first intermediate on the reaction path for Hf–O cleavage by HF$_{2}$⁻(aq) in HfO$_{2}$ modeled as the Hf(OH)F$_{2}$-OHf(OH)$_{3}$ cluster, 3 further explicit waters, etchant at 1 mol/L, a path on which the metal first binds the new group; at this point: with the bond whole and a new group other than water on the metal / B3LYP-D4/C-PCM / d(Hf–O) for the bond to the leaving group: 2.153 Å
third transition state in the aqueous cleavage of the Hf-O bond of Hf(OH)3-OTi(OH)3 (a cluster model of doped or mixed HfO2) by HF with H3O⁺, 3 further explicit waters, etchant at 1 mol/L, its parts already together, a path on which the metal first binds the new group; at this point: Hf-O breaks / B3LYP-D4/C-PCM / d(Hf–O) for the bond to the leaving group: 2.978 Å / magnitude of the unstable-mode frequency: 91 1/cm
product complex of the gas-phase reaction Hf(CH3)2Cp2 + HOSiH2OSiH2OH → Hf(OSiH2OSiH2OH)(CH3)2Cp + CpH, singlet; path: direct proton transfer from the second OH; second reactant: a molecular model of a pair of neighbouring silanols; surface modeled: silica / ωB97X-D3(BJ) / r_Hf–O (bond formed during the reaction): 2.01 Å / Mayer bond order for the hafnium–oxygen bond established in the course of the reaction: 0.86 / r_H–C (bond formed during the reaction): 1.11 Å / Mayer bond order for the hydrogen–carbon bond established in the course of the reaction: 0.92 / r_H–O (bond formed during the reaction): 0.98 Å / Mayer bond order for the hydrogen–oxygen bond established in the course of the reaction: 0.84
second transition state in the aqueous cleavage of the Hf-O bond of HfF3-OSi(OH)3 (a cluster model of a silicate of Hf) by HF with H3O⁺, 3 further explicit waters, etchant at 1 mol/L, its parts already together, a path on which the metal first binds the new group; at this point: Hf-O breaks / B3LYP-D4/C-PCM / d(Hf–O) for the bond to the leaving group: 2.817 Å / magnitude of the unstable-mode frequency: 86 1/cm